* monoclinic RuNi₂Cu₂ (space group C2/m): DFT-LDA net moment 0.1 μB/atom
* monoclinic ScB₇N₈ (space group Cm), under uniaxial strain of +2% in the [010] direction: PBE+D3(BJ) longest distance from B to its first shell of neighbours 1.659 Å, mean transverse strain -0.374 %